Computed values

Rb2TaSCl5 (I4mm)
functional: rev-vdW-DF2
remark: doubtful
direction-averaged hole mass m_h (harmonic mean): 1.562 m_e

CuAl3As2S2 (P-4m2)
functional: DFT-PBEsol
direction-averaged hole mass m_h (harmonic mean): 0.437 m_e
Hill shear modulus: 36.47 GPa
VRH-averaged elastic modulus E: 95.02 GPa
C11: 144.2 GPa
C12: 36.62 GPa

LiTl2AlF6 (Fm-3m)
functional: WC
direction-averaged hole mass m_h (harmonic mean): 0.996 m_e

Li2CdSnTe3Se (Cm)
functional: HISS
direction-averaged hole mass m_h (harmonic mean): 0.420 m_e
ω_max(Γ) of the simulation cell: 349.2 cm-1
Li2CdSnTe4–Li2CdSnSe4 mixing energy (I-42m endmembers as reference): 5.109 meV atom⁻¹

CdAc2O4 (I4/mmm)
functional: N12
direction-averaged hole mass m_h (harmonic mean): 0.626 m_e

BeZn4Te5 (I-4m2)
functional: DFT-PBEsol
direction-averaged hole mass m_h (harmonic mean): 0.223 m_e
Hill shear modulus: 26.42 GPa
VRH-averaged elastic modulus E: 67.84 GPa
C11: 92.69 GPa
C12: 23.32 GPa

SnSi4C5 (Imm2)
functional: HISS
direction-averaged hole mass m_h (harmonic mean): 0.535 m_e

LaSe2Cl2 (C2/m)
functional: HSE06+D3(BJ)
remark: doubtful
direction-averaged hole mass m_h (harmonic mean): 3.949 m_e

LiGaSTe (Cc)
functional: BLYP
remark: doubtful
direction-averaged hole mass m_h (harmonic mean): 0.519 m_e

KAuCl2 (R-3m)
functional: PBEsol+D3(BJ)
remark: doubtful: it relaxed to a cell whose proportions differ from the given one's by over 8%
direction-averaged hole mass m_h (harmonic mean): 1.826 m_e
C11: 9.21 GPa
C12: 13.78 GPa
C13: 19.45 GPa
C33: 40.59 GPa

CsLiGeF6 (P312)
functional: DFT-PBEsol
remark: doubtful
direction-averaged hole mass m_h (harmonic mean): 3.536 m_e

Sc2Ga2AlAs5 (I-4m2)
functional: DFT-PBEsol
direction-averaged hole mass m_h (harmonic mean): 0.499 m_e